Simulation summary

| compound | functional | net change in energy since the start [eV] |
|---|---|---|
| Si: silicon with 3 Au added and 1 Si removed, in charge state −1, structure dd8cf4 | PBEsol | -0.60 |